| crystal | case | theory | remark | O 1s XPS binding energy shift (initial-state approximation) referenced to the mean of all O sites in the defect-free film [eV] | change in the atom's initial-state O 1s binding energy on introducing the defect [eV] |
|---|---|---|---|---|---|
| a-InGaZnO<sub>4</sub> model prepared by cooling at 3 K/ps | O atom (bonded to 1 In, 1 Ga and 2 Zn; 3.57 Å from the defect) at an O vacancy (charge 0; the missing O was bonded to 1 In, 1 Ga and 2 Zn; nearest metals Zn at 1.4 Å, Zn at 1.7 Å, In at 2.3 Å, Ga at 2.7 Å and Ga at 3.1 Å) | DFT-r2SCAN | not checked against measurements; a learned potential made the glass; includes a lasting rearrangement of the glass; with the core hole its sign may differ | 0.41 | 0.03 |